DFT results

With r2SCAN+rVV10, we obtain for HfCl4 adsorbed on zinc-blende ZnS(110), with one H2S for each top Zn, a third of them split into SH and H (molecularly adsorbed at 0.82 per nm²) (remark: at best metastable, as a reacted form is lower in r2SCAN+rVV10) a deformation energy of the surface of 0.16 eV, a deformation energy of the adsorbate of 0.45 eV, an interaction energy of the deformed adsorbate and surface of -1.56 eV, a nonlocal dispersion term of the adsorption energy of -0.37 eV, a zero-point energy change on adsorption of 0.01 eV and a highest harmonic wavenumber of the adsorbate of 376 cm-1.
Calculations on the elementary step Al(CH2CHCH2)Cl* → AlCl* + CH2CHCH2* on CoAl(110) with mixed Al/Co termination with r2SCAN+rVV10//rev-vdW-DF2 (remark: the same calculation in rev-vdW-DF2 missed its lab check; the slab's lower magnetic state isn't used) yield an activation barrier from the adsorbed reactant of 0.13 eV.
With HSE06 on r2SCAN+rVV10 geometries, we obtain for B1 MgO with 1 substitutional Ba on the Mg sublattice per 16-formula-unit supercell (stress-free, space group Im-3m) (remark: not checked against measurements) a calculated band gap of 5.6 eV.
Calculations on the BrF3⁻ + F dissociation channel of electron attachment to an isolated BrF4 molecule with ωB97M-V//ωB97X-D3(BJ) (remark: not checked against measurements) yield a thermochemical threshold energy at 0 K of -2.23 eV.